Computed values

Pb₇S₂Se₂Te₃ (C2/m)
functional: PET-OMat-S (machine-learned potential)
remark: without LO-TO splitting
top zone-centre optical mode: 171 cm⁻¹

AgAlFBr₃ (P1)
functional: PET-MAD-S 1.6 (machine-learned potential)
remark: without LO-TO splitting
top zone-centre optical mode: 749 cm⁻¹

IrNi₃Cu₂ (P-3m1)
functional: PBEsol
remark: without LO-TO splitting
top zone-centre optical mode: 280 cm⁻¹

Sr₂MgSO₆ (Fm-3m)
functional: PBEsol
remark: without LO-TO splitting
top zone-centre optical mode: 770 cm⁻¹

BaAuSeF (P4/nmm)
functional: PBEsol
remark: without LO-TO splitting
top zone-centre optical mode: 254 cm⁻¹

Cu2InBi (Pmm2)
functional: PET-OMat-S (machine-learned potential)
remark: without LO-TO splitting
top zone-centre optical mode: 164 cm⁻¹

Nb₄PbC₂ (R-3m)
functional: PBEsol
remark: without LO-TO splitting
top zone-centre optical mode: 639 cm⁻¹

RuFeZn₄ (Pmmm)
functional: SevenNet-0 (machine-learned potential)
remark: without LO-TO splitting
top zone-centre optical mode: 192 cm⁻¹